When a substrate-free Hf0.5Zr0.5O2 film with a thickness of 2 cation layers, cut parallel to the (010) plane of the polar Pca21 crystal (c as the polar axis, Hf and Zr alternating plane by plane, 2 O removed from each face of the 27 Å² slab cell with 2 F added for each one) is calculated with r2SCAN+rVV10 (remark: not checked against measurements; it may have no barrier to the lower form; only metastable), the mean cation Bader charge in cation layer 1 (counted from the surface, mean of both faces) is 2.74 e. We ran r2SCAN+rVV10 on an unsupported (111) nanosheet comprising 8 cationic layers of m-HfO2 (P21/c) (unpassivated) (remark: not checked against measurements) and found that its mean cation Bader charge in cation layer 1 (counted from the surface, mean of both faces) is 2.62 e, its mean cation Bader charge in cation layer 2 (counted from the surface, mean of both faces) is 2.65 e, its mean cation Bader charge in cation layer 3 (counted from the surface, mean of both faces) is 2.65 e and its mean cation Bader charge in cation layer 4 (counted from the surface, mean of both faces) is 2.65 e. When a free-standing (100) film of 8 cation layers cut from tetragonal (P42/nmc) ZrO2 (indexed on a 3.6 × 3.6 × 5.2 Å cell, with 1 H2O taken up on each face per 37 Å² cell) is calculated with r2SCAN+rVV10 (remark: not checked against measurements; it may have no barrier to the lower form; only metastable), the mean cation Bader charge in cation layer 1 (counted from the surface, mean of both faces) is 2.64 e, the mean cation Bader charge in cation layer 2 (counted from the surface, mean of both faces) is 2.69 e, the mean cation Bader charge in cation layer 3 (counted from the surface, mean of both faces) is 2.68 e and the mean cation Bader charge in cation layer 4 (counted from the surface, mean of both faces) is 2.69 e.